Simulation summary

compound & case & theory & remark & electronic dielectric constant in the basal plane & electronic contribution-only relative permittivity ε$_{∞}$,33, 3 ∥ c \\
\hline
wurtzite GaN with Be on 12.5% of the cation sites and Ge on 12.5% of the cation sites & stress-free, one quasi-random Ga36Be6Ge6N48 cell & DFT (PBEsol) & the same calculation in r2SCAN+rVV10 missed its lab check & 5.83 & 6.06 \\
wurtzite ZnO with Ca on 25% of the cation sites & (0001) film at -2% biaxial strain, one quasi-random Zn36Ca12O48 cell & r2SCAN meta-GGA & the same calculation in r2SCAN+rVV10 missed its lab check & 3.88 & 3.95 \\
wurtzite-structure ZnO containing 8.33 at.% sodium and 8.33 at.% scandium relative to total cations & stress-free, one quasi-random Zn40Na4Sc4O48 cell & DFT-LDA & the same calculation in r2SCAN+rVV10 missed its lab check & 4.59 & 4.65 \\
Cd-doped wurtzite ZnO with Cd on 8.33% of cation sites & (0001) film at -1% biaxial strain, one quasi-random Zn44Cd4O48 cell & r2SCAN meta-GGA & the same calculation in r2SCAN+rVV10 missed its lab check & 4.51 & 4.62 \\
Cd-doped wurtzite ZnO with Cd on 25% of cation sites & (0001) film at 0% biaxial strain, one quasi-random Zn36Cd12O48 cell & DFT (PBEsol) & the same calculation in r2SCAN+rVV10 missed its lab check; the gap is narrow, which makes responses unsure & 6.84 & 6.57 \\
wurtzite Zn0.67Mg0.33O with S on 8.33% of the anion sites & stress-free, one quasi-random Zn32Mg16O44S4 cell & DFT (PBEsol) & the same calculation in r2SCAN+rVV10 missed its lab check & 4.29 & 4.43 \\
w-Zn$_{0.67}$Mg$_{0.33}$O with Na at 8.33% of the metal sites and charge-balancing vacancies at 4.17% of the O sites & stress-free, one quasi-random Zn28Mg16Na4O46 cell & HSE06 hybrid DFT & the same calculation in r2SCAN+rVV10 missed its lab check & 3.22 & 3.27 \\